DFT results

HSE06 on r2SCAN+rVV10 geometries run on sphalerite-structure AlN:Ga (16.7 at.% of cations), stress-free, one quasi-random Al40Ga8N48 cell (remark: this method missed its lab check) finished: theoretical band gap (counting any defect levels) = 4.52 eV
r2SCAN+rVV10 run on anatase TiO2 with 6 Ge for Ti in 8 formula units, one quasi-random cell, stress-free, space group C2/m (remark: not checked against measurements) finished: theoretical band gap = 3.27 eV
HSE06 on r2SCAN+rVV10 geometries run on scandium-doped wurtzite GaN (45.8% of cation sites), stress-free, one quasi-random Ga26Sc22N48 cell, lowest unconstrained path found for polarization reversal in 48 formula units finished: theoretical band gap (at the transition state) = 3.34 eV
DFT (LDA) run on a bilayer of α-In2Se3-type Ga2S3 (fourfold side down) on α-In2Se3-type Ga2S3 (fourfold side up) in AcBbA CbBaC stacking, sites lettered from the bottom, anions in capitals (remark: not checked against measurements) finished: theoretical band gap = 1.55 eV
HSE06 on r2SCAN+rVV10 geometries run on polar orthorhombic (Pca2_1) ZrO2, La on 6.25% of cation sites, compensating O vacancies on 1.56% of O sites, uncompensated O vacancies on 1.56% of O sites, stress-free, one quasi-random Zr30La2O62 cell, uniform polarization reversal through the tetragonal structure (remark: an electronic state is unsure) finished: theoretical band gap (at the transition state) = 1.29 eV
DD-PBE0 on r2SCAN+rVV10 geometries run on rutile-type TiO2–HfO2 superlattice with (110) interfaces, 2 and 1 cation planes in turn, stress-free, space group P-1 (remark: not checked against measurements; the rutile cell can't hold a distortion that may lower it) finished: theoretical band gap = 3.71 eV
HSE06 on r2SCAN+rVV10 geometries run on 180°-twisted ZrSe2 bilayer with AbC AcB stacking, at -4% biaxial strain, sites lettered from the bottom, anions in capitals (remark: not checked against measurements) finished: theoretical band gap = 0.49 eV
HSE06 on r2SCAN+rVV10 geometries run on Pca2₁ ZrO2 with 6.25% Al on cation sites, compensated by vacancies on 1.56% of O sites, (001) film at 0% biaxial strain, one quasi-random Zr30Al2O63 cell (remark: not checked against measurements) finished: theoretical band gap (counting any defect levels) = 5.15 eV
HSE06 on r2SCAN+rVV10 geometries run on hafnium-doped wurtzite Al0.67Sc0.33N (18.8% of the cation sites) with 6.25% compensating cation vacancies, stress-free, one quasi-random Al20Sc16Hf9N48 cell (remark: this method missed its lab check) finished: theoretical band gap (counting any defect levels) = 2.80 eV
DFT-PBEsol run on tetragonal (P42/nmc) ZrO2 with Y on 6.25% of the cation sites and Nb on 6.25% of the cation sites, stress-free, one quasi-random Zr28Y2Nb2O64 cell (remark: not checked against measurements) finished: theoretical band gap (counting any defect levels) = 3.32 eV
DFT (LDA) run on In-doped rocksalt ZnO with In on 4.17% of cation sites and charge-compensating cation vacancies on 2.08%, stress-free, one quasi-random Zn45In2O48 cell (remark: the same calculation in HSE06 missed its lab check) finished: theoretical band gap (counting any defect levels) = 0.88 eV
HSE06 on r2SCAN+rVV10 geometries run on Al0.75Sc0.25N:Y (16.7 cat%), layered hexagonal structure with the layers fixed flat, clamped to the wurtzite phase's (0001) plane at +2% biaxial strain, one quasi-random Al28Sc12Y8N48 cell (remark: this method missed its lab check) finished: theoretical band gap (counting any defect levels) = 2.38 eV
r2SCAN+rVV10 run on antipolar orthorhombic (Pbca) Hf0.5Zr0.5O2 with B on 6.25% of the cation sites and compensating vacancies on 1.56% of the O sites, stress-free, one quasi-random Hf15Zr15B2O63 cell (remark: not checked against measurements) finished: theoretical band gap (counting any defect levels) = 4.13 eV
DFT-r2SCAN run on antipolar Pbca phase of HfO2 with Al substituted on 6.25% of the cation sites and 1.56% of the O sites vacant for charge compensation, clamped to the polar phase's (001) plane at -2% biaxial strain, in its own lowest orientation, one quasi-random Hf30Al2O63 cell (remark: not checked against measurements) finished: theoretical band gap (counting any defect levels) = 4.25 eV
HSE06 on r2SCAN+rVV10 geometries run on 180° DW on (21-30) in wurtzite-type CdS, an IDB* with a kink every 2½ cells, whose step moves those kinks (remark: not checked against measurements; small changes of the gap are unreliable) finished: theoretical band gap (of a single domain, on the supercell's k-mesh) = 2.18 eV, theoretical band gap (with the walls, on the supercell's k-mesh) = 2.20 eV, valence band edge relative to the single-domain value = 0.01 eV, conduction band edge relative to a single domain's = 0.03 eV
DFT (LDA) run on Sc-substituted rutile TiO2 (8-f.u. supercell, 2 Sc_Ti, 1 oxygen vacancy), lowest arrangement found, (001) film at +2% biaxial strain, space group Imm2 (remark: not checked against measurements) finished: theoretical band gap = 2.28 eV